DFT results

Within rev-vdW-DF2//r2SCAN+rVV10, the reaction Ru(acac)(CO)2* + H2 → RuH(CO)2* + Hacac on TiN(111), with a full layer of O in the places of the next N, and H on one O in three, carrying the product of O-H* + Ru(acac)2(CO)2 → O-Ru(acac)(CO)2* + Hacac (A = 1.62 nm² per cell) (remark: not checked against measurements; the precursor's own reaction is doubtful) is found to have an activation barrier (from the adsorbed state) of 1.03 eV, a transition-state energy (relative to the separated reactants) of 0.99 eV, a reaction energy (from the separated reactants to the adsorbed products) of 0.54 eV, a reaction energy (from the separated reactants to the separated products) of 0.55 eV and a desorption energy of the gaseous product of 0.01 eV.